According to r2SCAN+DMFT at 600 K with a fixed double counting, paramagnetic, cubic Fe2CoPd (Fm-3m) (double counting: fixed, bands: r2scan, kelvin: 600) has a DMFT gap in the paramagnetic phase of 0.0 eV, a max. long-lived local moment mz (DMFT, PM phase) of 2.66 μ_B and a maximum root-mean-square z component of the instantaneous local moment in DMFT of 2.84 μ_B.